Simulation summary

With PBEsol, with HSE06's band energies, we obtain for K2MgH4 (I4/mmm) (carriers: holes) a hole mobility along the highest-mobility axis (full matrix elements) of 16 cm²/Vs, a basal-plane hole mobility (tetragonal, trigonal or hexagonal crystal) of 16 cm²/Vs, a μ_p ∥ c (uniaxial crystal) of 3 cm²/Vs, a hole mobility weighted by the density-of-states effective mass to the power 3/2 of 66 cm²/Vs, a momentum scattering time of holes of 12 fs and a magnitude of the Seebeck coefficient at a hole concentration of 10¹⁸ cm⁻³ in that model of 690 uV/K.

With PBEsol, with HSE06's band energies, we obtain for 6R-lead(II) iodide (carriers: holes) a hole mobility along the highest-mobility axis (full matrix elements) of 25 cm²/Vs, an in-plane hole mobility (basal plane) of 21 cm²/Vs, a μ_p ∥ c (uniaxial crystal) of 25 cm²/Vs, a hole mobility weighted by the density-of-states effective mass to the power 3/2 of 11 cm²/Vs, a momentum scattering time of holes of 9 fs and a magnitude of the Seebeck coefficient at a hole concentration of 10¹⁸ cm⁻³ in that model of 420 uV/K.

With PBEsol, with HSE06's band energies, we obtain for 2H-tungsten sulfoselenide (carriers: holes) a hole mobility along the highest-mobility axis (full matrix elements) of 540 cm²/Vs, an in-plane hole mobility (basal plane) of 540 cm²/Vs, a μ_p ∥ c (uniaxial crystal) of 230 cm²/Vs, a hole mobility weighted by the density-of-states effective mass to the power 3/2 of 250 cm²/Vs, a momentum scattering time of holes of 170 fs and a magnitude of the Seebeck coefficient at a hole concentration of 10¹⁸ cm⁻³ in that model of 410 uV/K.

With PBEsol, with HSE06's band energies, we obtain for zinc blende beryllia (carriers: holes) a hole mobility along the highest-mobility axis (full matrix elements) of 75 cm²/Vs, a hole mobility weighted by the density-of-states effective mass to the power 3/2 of 530 cm²/Vs, a momentum scattering time of holes of 69 fs, a ρ_acoustic/ρ_total for holes, to the nearest 5% of 30 % and a density of states effective mass m*_d of holes from HSE06 bands of 3.68 m₀.

Calculations on zinc blende boron phosphide (carriers: holes) with PBEsol, with HSE06's band energies yield a hole mobility along the highest-mobility axis (full matrix elements) of 1100 cm²/Vs, a hole mobility weighted by the density-of-states effective mass to the power 3/2 of 940 cm²/Vs, a momentum scattering time of holes of 270 fs, a magnitude of the Seebeck coefficient at a hole concentration of 10¹⁸ cm⁻³ in that model of 440 uV/K, a ρ_acoustic/ρ_total for holes, to the nearest 5% of 55 % and a density of states effective mass m*_d of holes from HSE06 bands of 0.92 m₀.

With PBEsol, with HSE06's band energies, we obtain for NaLi2H3 (P-3m1) (carriers: holes) a hole mobility along the highest-mobility axis (full matrix elements) of 17 cm²/Vs, a basal-plane hole mobility (tetragonal, trigonal or hexagonal crystal) of 17 cm²/Vs, a μ_p ∥ c (uniaxial crystal) of 17 cm²/Vs, a hole mobility weighted by the density-of-states effective mass to the power 3/2 of 460 cm²/Vs, a momentum scattering time of holes of 9 fs and a ρ_acoustic/ρ_total for holes, to the nearest 5% of 20 %.

Calculations on K₂HgO₂ (I4/mmm, tetragonal) (carriers: holes) with PBEsol, with HSE06's band energies yield a hole mobility along the highest-mobility axis (full matrix elements) of 2 cm²/Vs, a basal-plane hole mobility (tetragonal, trigonal or hexagonal crystal) of 2 cm²/Vs, a μ_p ∥ c (uniaxial crystal) of 0 cm²/Vs, a hole mobility weighted by the density-of-states effective mass to the power 3/2 of 15 cm²/Vs, a momentum scattering time of holes of 4 fs and a magnitude of the Seebeck coefficient at a hole concentration of 10¹⁸ cm⁻³ in that model of 650 uV/K.

With PBEsol, with HSE06's band energies, we obtain for Li₂Al₂Te₃Se (C2, monoclinic) (carriers: holes) a hole mobility along the highest-mobility axis (full matrix elements) of 130 cm²/Vs, a hole mobility weighted by the density-of-states effective mass to the power 3/2 of 44 cm²/Vs, a momentum scattering time of holes of 30 fs, a magnitude of the Seebeck coefficient at a hole concentration of 10¹⁸ cm⁻³ in that model of 400 uV/K, a ρ_acoustic/ρ_total for holes, to the nearest 5% of 5 % and a density of states effective mass m*_d of holes from HSE06 bands of 0.70 m₀.